DFT results

BEEF-vdW predicts that the (11-20) face of AgCu3 (space group R-3m, rhombohedral) (slab thickness = 5.3 Å) has a density of states within about 0.2 eV of the Fermi energy of 0.339 states/eV per atom.

HISS gives the (11-20) face of ZrTa2NbN4 (space group P-6m2, hexagonal) (slab thickness = 7.5 Å) a density of states within about 0.2 eV of the Fermi energy of 0.391 states/eV per atom.

PBEsol predicts that a (010) film of CaPtGa2 (about 10 Å thick, with Ba for the outermost Ca) (remark: doubtful) has a density of states within about 0.2 eV of the Fermi energy of 0.487 states/eV per atom.

PBEsol gives the (001) face of CoCu2 (space group I4/mmm, tetragonal) (slab thickness = 11.0 Å) a density of states within about 0.2 eV of the Fermi energy of 0.923 states/eV per atom, a spin polarisation of the electronic states near the Fermi level of -62.33 % and a max. atomic spin moment ms of 1.561 μ_B.

PBEsol gives the (10-10) surface of Sc3PtZn3Si2 (space group P-62m) (5.6 Å film) a density of states within about 0.2 eV of the Fermi energy of 0.503 states/eV per atom.

LDA gives RhIn2 (space group Fm-3m, cubic) a density of states within about 0.2 eV of the Fermi energy of 0.534 states/eV per atom and a ⟨vF⟩ of 8.144 10⁵ m/s.

r²SCAN+rVV10 predicts that a two-dimensional crystal of MnGeSe4 (space group P2/m, monoclinic) (N = 2 layers) has a density of states within about 0.2 eV of the Fermi energy of 0.191 states/eV per atom, a spin polarisation of the electronic states near the Fermi level of 6.22 % and a max. atomic spin moment ms of 3.205 μ_B.

HSE06 predicts that a (100) film of WPt2Ni (about 10 Å thick ({110} on the underlying tetragonal axes)) has a density of states within about 0.2 eV of the Fermi energy of 0.441 states/eV per atom.

TM predicts that the (0001) face of Au2Sb (space group P63/mmc, hexagonal) (slab thickness = 4.3 Å) (remark: doubtful) has a density of states within about 0.2 eV of the Fermi energy of 0.644 states/eV per atom.

SOGGA predicts that the (10-10) face of La6RhSn2 (space group P-62m, hexagonal) (slab thickness = 14.7 Å) has a density of states within about 0.2 eV of the Fermi energy of 1.181 states/eV per atom.

PBEsol gives a thin (11-20)-oriented layer of Mg2YAs2 (slab thickness of about 11 Å, indexed in the ordered cell, Mg atoms nearest the surface replaced with In) a density of states within about 0.2 eV of the Fermi energy of 0.307 states/eV per atom.

PBEsol gives the (110) face of PtSbSe (space group Pmn21, orthorhombic) (slab thickness = 9.6 Å) a density of states within about 0.2 eV of the Fermi energy of 0.426 states/eV per atom.

HSE06 predicts that a (010) film of NbW (about 11 Å thick ({100} on the underlying cubic axes), with Mo for the outermost W) has a density of states within about 0.2 eV of the Fermi energy of 0.598 states/eV per atom.

r²SCAN+rVV10 gives the (110) face of Ni3ZnAl2 (space group P4/mmm, tetragonal) (slab thickness = 8.1 Å) a density of states within about 0.2 eV of the Fermi energy of 0.462 states/eV per atom.

r²SCAN-L predicts that BaNiSi (space group P4/nmm) has a density of states within about 0.2 eV of the Fermi energy of 0.674 states/eV per atom.

rev-vdW-DF2 gives a sheet of NbNiTe5 (space group Cmcm) (2 layers) (remark: doubtful) a density of states within about 0.2 eV of the Fermi energy of 0.281 states/eV per atom.

PBEsol gives the (0001) surface of Ta4Nb3 (space group R-3m) (13.2 Å film) a density of states within about 0.2 eV of the Fermi energy of 1.209 states/eV per atom.

PBEsol predicts that MgNi2In (space group P63/mmc, hexagonal) has a density of states within about 0.2 eV of the Fermi energy of 0.608 states/eV per atom, a G_VRH of 47.70 GPa, a Young's modulus E in the Hill approximation of 125.7 GPa, an elastic modulus C11 of 181.3 GPa, an elastic modulus C12 of 78.28 GPa and an elastic modulus C13 of 64.88 GPa.

HSE06 gives the (010) face of Ba3Au4Cu2 (space group C2/m, monoclinic) (slab thickness = 6.9 Å) a density of states within about 0.2 eV of the Fermi energy of 0.292 states/eV per atom.

AM05 gives the (11-20) face of LaYZn2In2 (space group P-3m1, trigonal) (slab thickness = 9.3 Å) a density of states within about 0.2 eV of the Fermi energy of 0.756 states/eV per atom.

r2SCAN gives the (10-10) face of Ni3Cu5In4 (space group P-3m1, trigonal) (slab thickness = 7.4 Å) a density of states within about 0.2 eV of the Fermi energy of 0.542 states/eV per atom.

LDA predicts that InBiO2 (space group R-3m, rhombohedral) has a density of states within about 0.2 eV of the Fermi energy of 0.153 states/eV per atom and a ⟨vF⟩ of 12.13 10⁵ m/s.

PBEsol gives the (001) face of Zr8Bi (space group I4/mmm, tetragonal) (slab thickness = 8.4 Å) a density of states within about 0.2 eV of the Fermi energy of 1.572 states/eV per atom.

r²SCAN+SOC gives the (110) face of TiPtAu (space group I4mm, tetragonal) (slab thickness = 9.4 Å) a density of states within about 0.2 eV of the Fermi energy of 0.512 states/eV per atom.